{"compound": "one HCl molecule on free-standing monolayer h-BN with a triangular 16-atom hole (ten B and six N) whose 12 rim atoms are replaced by O", "system": "side-asymmetric relaxed defect, upper side defined by convention", "method": "r2SCAN+rVV10", "zero-point correction to the energy relative to the free gas (at the transition state for passing through) [eV]": 0.042}